Computed values

Task: estimate the PET-OMAD-S (machine-learned potential) result for Sc3W2Se (Immm).
Answer: wavenumber of the lowest-lying optical phonon at the Brillouin zone centre (negative if imaginary) -120.5 cm^-1

Task: estimate the PBEsol result for In5As4Sb (R3m) (at 1 GPa).
Answer: wavenumber of the lowest-lying optical phonon at the Brillouin zone centre (negative if imaginary) 25.95 cm^-1

Task: estimate the r2SCAN+D3(BJ) result for BiSb3Te6 (Pm).
Answer: wavenumber of the lowest-lying optical phonon at the Brillouin zone centre (negative if imaginary) 35.76 cm^-1

Q: What does PET-OMat-S (machine-learned potential) give for Mo3Rh2Co (P-6m2, #187) (at 8 GPa)?
A: The wavenumber of the lowest-lying optical phonon at the Brillouin zone centre (negative if imaginary) is 73.38 cm^-1.